Simulation summary

WC gives Y substituting for La in orthorhombic lanthanum gallate (1-in-8 replacement) (remark: doubtful: it includes the strain energy of another functional's geometry) a substitution energy of 0.13 eV.
DFT-HSE06 gives Fe substituting for In (site 3 of 3) in Pt3In2 in P63/mmc, #194 (1-in-16 replacement) a substitution energy of 1.10 eV.